Calculated properties

Crystal & Symmetry & Case & Functional & Remark & Seebeck coefficient α for a doping density of 1e+20/cm³ at 900 K [uV/K] \\
\hline
YPtGe$_2$ & Immm & hole transport & r2SCAN + SOC & The undoped crystal's own electrons and holes change the coefficient by 10 μV/K or more up to 10²¹ per cm³ at 300 K, up to 10²¹ at 600 K and up to 10²¹ at 900 K, and the second set's often at heavier doping and lower temperature too. Those values hang on the overlap, and on giving electrons and holes the same relaxation time. HSE06 gives these bands no gap & 8 \\